Simulation summary

silver hydrogen difluoride (#194), +1.6% isotropic strain within the (0001) plane
functional: GLLB-SC
remark: doubtful: the differences between the cells may be largely numerical noise or rounding
mean electron effective mass: 0.68 m_e

C16H30Si2 (#2), at 1.5 GPa
functional: HSE06+D3(BJ)
remark: doubtful
mean electron effective mass: 4.10 m_e

CsLiHgTe2 (I-4m2)
functional: r²SCAN
mean electron effective mass: 0.16 m_e

ordered SrSe0.25Te0.75 (#65)
functional: HSE
remark: doubtful
mean electron effective mass: 0.35 m_e

sodium carbodiimide (#12)
functional: GGA-PBEsol
mean electron effective mass: 0.70 m_e

PbP2O6F2 (#147)
functional: r2SCAN+D3(BJ)
mean electron effective mass: 1.24 m_e

Ba2CN2H2 (P-3m1)
functional: AM05
mean electron effective mass: 0.71 m_e

ordered Sn0.125Ge0.125Si0.75 (#82), -1.2% isotropic strain within the (100) plane
functional: r²SCAN
mean electron effective mass: 0.27 m_e

Si2H12B2N2 (#14)
functional: rVV10
mean electron effective mass: 0.99 m_e

SnHg3Se2Br6 (#12)
functional: GGA-PBEsol
mean electron effective mass: 0.50 m_e

ordered Cs0.5Rb1.5S (#115)
functional: HSE
mean electron effective mass: 0.36 m_e

C4H6N4O3Se2 (#2), -0.8% isotropic strain within the (100) plane
functional: rVV10
mean electron effective mass: 2.71 m_e